gaseous WCl3(NH2), name: amidotrichlorotungsten; ωB97M-V without VV10//ωB97X-D3(BJ); dipole moment: 3.26 D
pair of neutral Zn and Cs atoms in vacuum, lowest electronic state located, positive if the negative end points away from Cs; scalar-relativistic r²SCAN; dipole moment (3.5 Å apart): 0.89 D; dipole moment (3.75 Å apart): 1.29 D
gaseous Ti(SiClF2)Cl3; ωB97X-D3(BJ); dipole moment: 2.11 D
gaseous Te(iBu)2; PBE0-D3(BJ); dipole moment: 1.60 D; HOMO energy: -5.62 eV; calculated HOMO-LUMO gap: 5.26 eV; zero-point energy: 640.4 kJ/mol; standard entropy at 298 K: 473 J/(mol K); harmonic wavenumber of the strongest infrared band: 3120 cm-1
gaseous Ti(nPr)4; PBE0-D3(BJ); dipole moment: 0.17 D; HOMO energy: -6.83 eV; calculated HOMO-LUMO gap: 5.70 eV; zero-point energy: 964.9 kJ/mol; standard entropy at 298 K: 634 J/(mol K); harmonic wavenumber of the strongest infrared band: 3115 cm-1
pair of neutral Sb and Pt atoms in vacuum, lowest electronic state located, positive if the negative end points away from Pt; scalar-relativistic r²SCAN; dipole moment (1.5 Å apart): -0.47 D; dipole moment (1.6 Å apart): -0.25 D; dipole moment (1.8 Å apart): -0.15 D; dipole moment (2 Å apart): -0.30 D; dipole moment (2.2 Å apart): -0.58 D
gaseous HfH2, name: hafnium dihydride; ωB97M-V without VV10//ωB97X-D3(BJ) (remark: spin-contaminated); dipole moment: 1.41 D
gaseous MoCl2Br2, name: dibromodichloromolybdenum; ωB97M-V without VV10//ωB97X-D3(BJ); dipole moment: 0.10 D
gaseous Ga(SiCl3)Cl2; PBE0-D3(BJ); dipole moment: 1.22 D; HOMO energy: -8.62 eV; calculated HOMO-LUMO gap: 6.15 eV; zero-point energy: 23.3 kJ/mol; standard entropy at 298 K: 454 J/(mol K); harmonic wavenumber of the strongest infrared band: 597 cm-1
gaseous W(C5Me5)(C4H6)(NO) (C4H6 has SMILES C=CC=C), from the crystal with space group P21/c, 4 formula units per primitive cell, hypothetical packing copied from the Mo analogue; rev-vdW-DF2; dipole moment: 4.80 D; mean W-N bond length: 1.803 Å; mean W-C bond length: 2.309 Å
gaseous Ru(iPr-fmd)3, iPr-fmd: N,N'-diisopropylformamidinato; PBE0-D3(BJ); dipole moment: 0.52 D; HOMO energy: -4.91 eV; calculated HOMO-LUMO gap: 3.26 eV; zero-point energy: 1710.0 kJ/mol; standard entropy at 298 K: 879 J/(mol K); harmonic wavenumber of the strongest infrared band: 1638 cm-1
gaseous IrH(acac)(CH3)(CO), acac: acetylacetonate; ωB97X-D3(BJ); dipole moment: 3.68 D
gaseous Ni(CO)3(CNMe), CNMe: methyl isocyanide; PBE0-D3(BJ); dipole moment: 5.53 D; HOMO energy: -6.82 eV; calculated HOMO-LUMO gap: 6.30 eV; zero-point energy: 188.3 kJ/mol; standard entropy at 298 K: 467 J/(mol K); harmonic wavenumber of the strongest infrared band: 2117 cm-1
gaseous ZrCl4; ωB97X-D3(BJ); dipole moment: 0.01 D
gaseous WF5(OSiMe3), name: pentafluoro(trimethylsiloxo)tungsten; ωB97M-V without VV10//ωB97X-D3(BJ); dipole moment: 5.66 D
gaseous HfF4(NHMe2), name: (dimethylamine)tetrafluorohafnium; ωB97M-V without VV10//ωB97X-D3(BJ); dipole moment: 5.82 D
gaseous Ru3(CO)10(NO)2, from the crystal with space group P21/c, 4 formula units per primitive cell; rev-vdW-DF2; dipole moment: 0.02 D; mean Ru-C bond length: 1.931 Å; mean Ru-N bond length: 2.057 Å; mean Ru-Ru bond length: 2.915 Å; mean bridged Ru-Ru distance: 3.176 Å
an isolated pair of neutral V and Ge atoms, lowest electronic state found, positive if the Ge end is positive; scalar-relativistic r²SCAN; dipole moment (0.6 Å apart): -3.83 D; dipole moment (0.7 Å apart): -4.31 D; dipole moment (0.8 Å apart): -4.45 D; dipole moment (0.9 Å apart): -5.09 D; dipole moment (1 Å apart): -4.49 D; dipole moment (1.1 Å apart): -1.35 D
pair of neutral Be and Rb atoms in vacuum, lowest electronic state located, positive if the negative end points away from Rb; scalar-relativistic r²SCAN; dipole moment (0.35 Å apart): -0.67 D; dipole moment (0.4 Å apart): -0.93 D; dipole moment (0.45 Å apart): -0.82 D; dipole moment (0.5 Å apart): -0.60 D; dipole moment (0.6 Å apart): -0.08 D; dipole moment (0.7 Å apart): 0.32 D
gaseous [Sc(SH)3]2; PBE0-D3(BJ); dipole moment: 0.62 D; HOMO energy: -7.59 eV; calculated HOMO-LUMO gap: 4.50 eV; zero-point energy: 151.2 kJ/mol; standard entropy at 298 K: 544 J/(mol K); harmonic wavenumber of the strongest infrared band: 455 cm-1
gaseous TiI2; PBE0-D3(BJ); dipole moment: 0.00 D; HOMO energy: -6.70 eV; calculated HOMO-LUMO gap: 3.77 eV; zero-point energy: 3.2 kJ/mol; standard entropy at 298 K: 331 J/(mol K); harmonic wavenumber of the strongest infrared band: 340 cm-1
gaseous RuH(NH2)(CO)4; ωB97X-D3(BJ); dipole moment: 1.73 D
an isolated pair of neutral Na and Ba atoms, lowest electronic state found, positive if the Ba end is positive; scalar-relativistic r²SCAN; dipole moment (0.5 Å apart): -1.64 D; dipole moment (0.6 Å apart): 3.80 D; dipole moment (0.7 Å apart): 5.55 D; dipole moment (0.8 Å apart): 5.60 D; dipole moment (0.9 Å apart): 4.44 D; dipole moment (1 Å apart): 4.30 D
gaseous Sn(C12H28NP2Te2)2 (C12H28NP2Te2 has SMILES CC(C)P(=[Te])(N=P([Te-])(C(C)C)C(C)C)C(C)C), from the crystal with space group C2/c, 4 formula units per primitive cell; rev-vdW-DF2; dipole moment: 2.65 D; mean Sn-Te bond length: 3.035 Å